rev-vdW-DF2 gives the adsorbate cyclo[CH(Si)CHCHCHCH] on a CoSi(100) slab with Co and Si both in the terminating layer a smallest bond length between Si of the adsorbate and Co of the surface of 2.31 angstrom, a shortest Si(adsorbate)–Si(surface) bond length of 2.46 angstrom, a smallest bond length between C of the adsorbate and Co of the surface of 2.02 angstrom, a smallest bond length between C of the adsorbate and Si of the surface of 1.97 angstrom, a Si-C bond length of the adsorbed species of 1.95 angstrom and a max. C-C bond length (adsorbate) of 1.55 angstrom.